Calculated properties

With PBEsol ΔSCF on r2SCAN+rVV10 geometries, we obtain for a C atom (in C3H11AlNO3; bonded to 3 H and N; one of 3 alike) of the adsorbed product of the step O-AlH2(NMe3)* + O3 → O-AlH(NMe3)(OOOH)* (earlier: AlH3(NMe3) binds at O-H and loses H as H2) on hydroxylated α-cristobalite SiO$_2$(101) (single silanols, 4.9 OH/nm²) (surface concentration Γ = 0.61 nm⁻²) (remark: its lab check passed, but had no case like this; the product may have lower forms) a binding energy E$_b$ of the carbon 1s level with respect to the vacuum level of the surface without adsorbates (calibrated to one measured line) of 292.20 eV.